Calculated properties

Q: What does DFT (PBEsol) give for TaVIr$_{2}$ in I4/mmm, #139?
A: The theoretical band gap is 0.00 eV.

Q: What does rev-vdW-DF2 give for GaB$_{3}$N$_{2}$As$_{2}$ in P$\bar{6}$m2, #187 (in the AlB$_{3}$N$_{2}$As$_{2}$ lattice)?
A: The theoretical band gap is 0.00 eV.

Task: estimate the B3PW91 result for TeSe$_{3}$O in P1, #1.
Answer: theoretical band gap 2.11 eV

As measured, Ta3Pb (Pm-3n) has a band gap of 0 eV (a metal, no gap).
Q: What does AM05 give for Ta$_{3}$Pb in I$\bar{4}$2m, #121?
A: The theoretical band gap is 0.00 eV.

Q: What does SG4 give for Ba2C2Br in C2/c (on the lattice of Ba2C2I)?
A: The theoretical band gap is 0.00 eV.

Task: estimate the hybrid DFT (HSE06) result for LiLa$_{2}$TaO$_{6}$ in P2$_{1}$/c, #14 (shear strain of +1.2% between the [100] and [010] directions).
Answer: theoretical band gap 5.64 eV

Task: estimate the PBE0 result for MgAgCl$_{3}$ in R$\bar{3}$, #148.
Answer: theoretical band gap 5.27 eV

Task: estimate the hybrid DFT (HSE06) result for InTlF$_{6}$ in R$\bar{3}$, #148.
Answer: theoretical band gap 4.57 eV

Task: estimate the HSE12s result for Mg$_{3}$Cd$_{3}$Se$_{2}$Te$_{4}$ in P3m1, #156.
Answer: theoretical band gap 1.83 eV

Task: estimate the DFT (PBEsol) result for Ba$_{3}$GeS$_{4}$ in P4/mmm, #123.
Answer: theoretical band gap 1.33 eV

Task: estimate the DFT (r2SCAN) result for NaBeBi in P4/nmm, #129.
Answer: theoretical band gap 0.56 eV

Q: What does DFT (r2SCAN) give for C6H18Cr2N12 in R-3 (at 2 GPa)?
A: The theoretical band gap is 2.68 eV.